First-principles data

According to r²SCAN, Ga₂CaH₂ (space group P3̄m1, no. 164) (remark: doubtful) has an average nearest-neighbour interatomic distance of 1.837 Å.

At the r²SCAN level, ReThB₄ (space group Cmmm, no. 65) ((001) biaxial strain, ε_∥ = +2%, ε_⊥ = 0) shows an average nearest-neighbour interatomic distance of 2.051 Å, a minimum first-shell coordination distance d_min of Re of 2.340 Å and a longest Re–neighbour distance in the first coordination sphere of 2.773 Å.

According to PBEsol, ordered Ge₀.₅Si₀.₅O₂ (space group I4₁md, no. 109) (+2.25% [001] uniaxial strain, lateral dimensions fixed) has an average nearest-neighbour interatomic distance of 1.810 Å, a minimum first-shell coordination distance d_min of O of 1.788 Å and a longest O–neighbour distance in the first coordination sphere of 1.907 Å.

At the PBE level, FeSi-type RuSi (space group P213) (+3% uniaxial strain along [111], other dimensions held) shows an average nearest-neighbour interatomic distance of 2.402 Å, a minimum first-shell coordination distance d_min of Ru of 2.393 Å and a longest Ru–neighbour distance in the first coordination sphere of 2.974 Å.

At the PBEsol level, VTiHf₂N₄ (space group Cmmm, no. 65) ((001) biaxial strain, ε_∥ = +2%, ε_⊥ = 0) shows an average nearest-neighbour interatomic distance of 2.199 Å, a minimum first-shell coordination distance d_min of Hf of 2.200 Å and a longest Hf–neighbour distance in the first coordination sphere of 2.217 Å.

According to PBE, B27 iron monoboride ((100) biaxial strain, ε_∥ = +2.4%, ε_⊥ = 0) has an average nearest-neighbour interatomic distance of 1.992 Å, a minimum first-shell coordination distance d_min of Fe of 2.162 Å and a longest Fe–neighbour distance in the first coordination sphere of 2.209 Å.

At the PBE+D3(BJ) level, Sn₃V₂S₈Se₂ (space group P3m1, no. 156) ((0001) biaxial strain, ε_∥ = +3%, ε_⊥ = 0) shows an average nearest-neighbour interatomic distance of 2.545 Å, a minimum first-shell coordination distance d_min of Sn of 2.583 Å and a longest Sn–neighbour distance in the first coordination sphere of 2.685 Å.

According to PBE+D3(BJ), NbPBr (space group P6̄m2, no. 187) ((0001) biaxial strain, ε_∥ = -1.5%, ε_⊥ = 0) has an average nearest-neighbour interatomic distance of 2.542 Å, a minimum first-shell coordination distance d_min of Nb of 2.434 Å and a longest Nb–neighbour distance in the first coordination sphere of 2.675 Å.

At the PBE+D3(BJ) level, ordered W₀.₅Mo₀.₅Te₂ (space group P2₁/m, no. 11) (shear strain of +1.5% between the [010] and [001] directions) shows an average nearest-neighbour interatomic distance of 2.735 Å, a minimum first-shell coordination distance d_min of Mo of 2.700 Å and a longest Mo–neighbour distance in the first coordination sphere of 2.874 Å.

At the PBEsol level, Al₂GaF₉ (space group P4/mmm, no. 123) (-1.5% [110] uniaxial strain, lateral dimensions fixed) shows an average nearest-neighbour interatomic distance of 1.825 Å, a minimum first-shell coordination distance d_min of Ga of 1.841 Å and a longest Ga–neighbour distance in the first coordination sphere of 1.925 Å.

According to PBEsol, Cu3Ti-type SnCu₃ ((001) biaxial strain, ε_∥ = +3.6%, ε_⊥ = 0) has an average nearest-neighbour interatomic distance of 2.633 Å, a minimum first-shell coordination distance d_min of Sn of 2.747 Å and a longest Sn–neighbour distance in the first coordination sphere of 2.827 Å.

At the PBEsol level, epsilon1-Cu3Ge (space group Pmmn) (+1.2% shear strain between [001] and [100]) shows an average nearest-neighbour interatomic distance of 2.550 Å, a minimum first-shell coordination distance d_min of Ge of 2.551 Å and a longest Ge–neighbour distance in the first coordination sphere of 2.646 Å.

At the PBE level, FeReAs (space group P6̄2m, no. 189) (keeping the MnFeAs lattice) shows an average nearest-neighbour interatomic distance of 2.398 Å and an average distance from the Re site to its 11 nearest neighbors of 2.665 Å.

According to PBEsol, O3-NaRhO2 (space group R-3m) (+3% biaxial strain in the (0001) plane, other dimensions held) has an average nearest-neighbour interatomic distance of 2.175 Å, a minimum first-shell coordination distance d_min of Na of 2.441 Å and a longest Na–neighbour distance in the first coordination sphere of 2.441 Å.

At the PBEsol level, a sheet of Ge2S3Se shows an average nearest-neighbour interatomic distance of 2.425 Å, a geometric thickness (center to center of the outermost atoms) of 2.925 Å, an a-axis length of 3.442 Å, a unit-cell parameter b of 5.951 Å and an average distance from the Ge site to its 6 nearest neighbors of 2.441 Å.

According to PBEsol, BaPbTi2O6 (space group P4/mmm) (on the lattice of BaPbHf2O6) has an average nearest-neighbour interatomic distance of 2.233 Å and an average distance from the Ti site to its 6 nearest neighbors of 2.073 Å.

At the PBE level, Cu₃Mg (space group Cmmm, no. 65) (keeping the MgAg₃ lattice) shows an average nearest-neighbour interatomic distance of 2.896 Å and an average distance from the Cu site to its 12 nearest neighbors of 2.961 Å.

At the PBEsol level, ZrSiO4 (space group P321) (on the lattice of GeSiO4) shows an average nearest-neighbour interatomic distance of 1.715 Å and an average distance from the Zr site to its 4 nearest neighbors of 1.901 Å.

At the LDA level, TaC (space group P-62m) (on the lattice of TaN) shows an average nearest-neighbour interatomic distance of 2.101 Å and an average distance from the C site to its 5 nearest neighbors of 2.117 Å.

At the PBEsol level, a two-dimensional structure of PtHfS₄ (both in-plane lattice constants changed by +0.5%) shows an average nearest-neighbour interatomic distance of 2.431 Å, a geometric thickness (center to center of the outermost atoms) of 2.939 Å, a minimum first-shell coordination distance d_min of Hf of 2.536 Å and a longest Hf–neighbour distance in the first coordination sphere of 2.542 Å.

According to PBEsol, ZnSiN₂ (zinc silicon nitride) (space group R3m, no. 160) ((0001) biaxial strain, ε_∥ = -2.4%, ε_⊥ = 0) has an average nearest-neighbour interatomic distance of 1.758 Å, a minimum first-shell coordination distance d_min of N of 1.640 Å and a longest N–neighbour distance in the first coordination sphere of 2.051 Å.

According to LDA, ordered NaCl₀.₅I₀.₅ (space group R3̄m, no. 166) (keeping the Ag₂ClI lattice) has an average nearest-neighbour interatomic distance of 2.765 Å and an average distance from the Na site to its 6 nearest neighbors of 2.830 Å.

At the rVV10 level, Ge₂InSbTe₅ (space group P3m1, no. 156) (+3% [11̄00] uniaxial strain, lateral dimensions fixed) shows an average nearest-neighbour interatomic distance of 2.971 Å, a minimum first-shell coordination distance d_min of Sb of 3.046 Å and a longest Sb–neighbour distance in the first coordination sphere of 3.257 Å.

At the PBEsol level, Ga₃In₃P₄Sb₂ (space group Cm, no. 8) (keeping the In₃Ga₃As₄Sb₂ lattice) shows an average nearest-neighbour interatomic distance of 2.509 Å and an average distance from the P site to its 4 nearest neighbors of 2.554 Å.